Simulation summary

Crystal  Space group  Case  Method  Remark  Result
MnFe<sub>2</sub>Cd  P4/mmm  -  DFT-r2SCAN  -  lowest Γ-point phonon frequency excluding acoustic modes (imaginary reported as negative) 126.9 1/cm
Ag<sub>3</sub>Al<sub>5</sub>  Cm  -  PET-MAD-S 1.6 (machine-learned potential)  -  lowest Γ-point phonon frequency excluding acoustic modes (imaginary reported as negative) 64.27 1/cm
K<sub>2</sub>CaSnSe<sub>4</sub>  P2/m  -  PET-MAD-S 1.6 (machine-learned potential)  -  lowest Γ-point phonon frequency excluding acoustic modes (imaginary reported as negative) 57.51 1/cm
AlScGe<sub>2</sub>O<sub>7</sub>  C2  -  MACE-MPA-0+D3(BJ) (machine-learned potential)  -  lowest Γ-point phonon frequency excluding acoustic modes (imaginary reported as negative) 43.68 1/cm
LiHg<sub>2</sub>TlTe<sub>4</sub>  I-42m  -  SG4  -  lowest Γ-point phonon frequency excluding acoustic modes (imaginary reported as negative) 22.44 1/cm
ZrTaGaC  P3m1  -  MACE-MPA-0 (machine-learned potential)  -  lowest Γ-point phonon frequency excluding acoustic modes (imaginary reported as negative) 34.79 1/cm
Cu<sub>2</sub>GaScO<sub>4</sub>  P-3m1  -  DFT-PBEsol  -  lowest Γ-point phonon frequency excluding acoustic modes (imaginary reported as negative) 42.97 1/cm; average electronic part of the relative permittivity 6.064; polarization-averaged long-wavelength refractive index 2.462
MnPd<sub>2</sub>In  I4/mmm  -  MACE-MPA-0 (machine-learned potential)  doubtful: it relaxed to a cell whose proportions differ from the given one's by over 8%  lowest Γ-point phonon frequency excluding acoustic modes (imaginary reported as negative) 107.6 1/cm
Sc<sub>2</sub>Hf<sub>3</sub>Fe  P6<sub>3</sub>/mmc  -  DFT-PBEsol  -  lowest Γ-point phonon frequency excluding acoustic modes (imaginary reported as negative) 40.81 1/cm
MoWO<sub>5</sub>  C2/c  -  MACE-MPA-0 (machine-learned potential)  -  lowest Γ-point phonon frequency excluding acoustic modes (imaginary reported as negative) -134.2 1/cm
In<sub>2</sub>AlBSb<sub>4</sub>  Amm2  -  PET-MAD-S 1.6 (machine-learned potential)  -  lowest Γ-point phonon frequency excluding acoustic modes (imaginary reported as negative) 39.08 1/cm
HfVO<sub>4</sub>  I-4m2  -  SevenNet-0 (machine-learned potential)  -  lowest Γ-point phonon frequency excluding acoustic modes (imaginary reported as negative) -231.6 1/cm
C<sub>3</sub>H<sub>6</sub>N<sub>8</sub>  P-1  P = 0.5 GPa  PET-OMAD-S+D3(BJ) (machine-learned potential)  -  lowest Γ-point phonon frequency excluding acoustic modes (imaginary reported as negative) 65.72 1/cm
scandium oxyorthosilicate  Pnma  -  rigid-ion Morse (force field)  -  lowest Γ-point phonon frequency excluding acoustic modes (imaginary reported as negative) 104.9 1/cm
LiNiO<sub>6</sub>I  P312  -  PET-OMAD-S (machine-learned potential)  -  lowest Γ-point phonon frequency excluding acoustic modes (imaginary reported as negative) 149.8 1/cm
MnIrBi<sub>3</sub>  Cmmm  -  MACE-MPA-0 (machine-learned potential)  doubtful: it relaxed to a cell whose proportions differ from the given one's by over 8%  lowest Γ-point phonon frequency excluding acoustic modes (imaginary reported as negative) 21.22 1/cm
Sc<sub>4</sub>GaC<sub>2</sub>Sb  P-6m2  -  DFT-PBEsol  -  lowest Γ-point phonon frequency excluding acoustic modes (imaginary reported as negative) 68.95 1/cm
C<sub>10</sub>H<sub>6</sub>N<sub>2</sub>O<sub>4</sub>  P-1  P = 4.5 GPa  PET-OMat-S+D3(BJ) (machine-learned potential)  -  lowest Γ-point phonon frequency excluding acoustic modes (imaginary reported as negative) 93.88 1/cm
NiSeTe  P213  -  PET-OMat-S (machine-learned potential)  -  lowest Γ-point phonon frequency excluding acoustic modes (imaginary reported as negative) 73.42 1/cm
Ti<sub>2</sub>V<sub>2</sub>C<sub>3</sub>  R3m  -  MACE-MPA-0 (machine-learned potential)  -  lowest Γ-point phonon frequency excluding acoustic modes (imaginary reported as negative) 105.0 1/cm
Ni3Al4  R-3m  -  MACE-MPA-0 (machine-learned potential)  -  lowest Γ-point phonon frequency excluding acoustic modes (imaginary reported as negative) 123.5 1/cm
beta-indium monoselenide  -  under biaxial strain of -2% in the (0001) plane  SevenNet-l3i5+D3(BJ) (machine-learned potential)  -  lowest Γ-point phonon frequency excluding acoustic modes (imaginary reported as negative) 16.37 1/cm
Cs<sub>2</sub>MgPb  Cmcm  -  MACE-MPA-0 (machine-learned potential)  -  lowest Γ-point phonon frequency excluding acoustic modes (imaginary reported as negative) 32.91 1/cm
YNbO4  P-4m2  -  PET-OMat-S (machine-learned potential)  -  lowest Γ-point phonon frequency excluding acoustic modes (imaginary reported as negative) -183.5 1/cm